First-principles data

Fe2Rh8PtAuGa4 (space group I4/mmm)
functional: WC
density of states within about 0.4 eV of the Fermi level: 0.802 states/eV per atom
spin polarisation near the Fermi level: 7.48 %
largest spin moment on one atom: 3.020 μB

Sc8Ge3BiTe4 (space group R-3m), neutral Te vacancy (site 2 of 2), 32-atom cell
functional: GGA-PBEsol
density of states within about 0.4 eV of the Fermi level: 0.390 states/eV per atom